Computed values

| formula | symmetry | system | functional | remark | largest spin moment on one atom [μB] |
|---|---|---|---|---|---|
| CrAlSe₃ | P2₁/m | freestanding sheet, 2-layer-thick film | revTPSS | - | 3.021 |
| double perovskite La₂NiRuO₆ (010) surface | - | 8.5-Å-thick slab | HISS | - | 1.757 |
| Ta₂Ru₃Si₂ | R3m | Si_Ru× (site 1 of 3), supercell size: 28 atoms | DFT (LDA) | - | 0.000 |
| Ce2SeF4 | R-3m | - | LDA+U | - | 0.986 |
| LiOsCl₆ | C2/m | - | vdW-DF2 | - | 1.837 |
| CuAsF₅ | C2/c | S_F (next to 1 As), site fraction 1/20 | r2SCAN+D3(BJ) | not the ground state | 0.790 |
| K₃Ir₂O₆ | R-3 | V_Ir× (site 2 of 3), supercell size: 44 atoms | DFT-HSE06 | doubtful: differences from other cells or methods may come from unequal k-meshes, smearings or other settings | 1.121 |
| RbCl | R3m | S_Cl (site 2 of 2), doped with 25% sulfur | DFT-r2SCAN | doubtful: differences from other cells or methods may come from unequal k-meshes, smearings or other settings | 0.954 |
| NbCo₂Te₃ | P2₁/m | - | HISS | - | 1.908 |
| FeBi₂F₈ | C2/m | - | HISS | - | 3.609 |
| RbLiRhF₆ (11-20) surface | P312 | 10.5-Å-thick slab | r2SCAN+rVV10 | - | 0.631 |
| TiMnRhGe | F-43m | (110) surface, 10.5 Å film | DFT-PBEsol | - | 2.778 |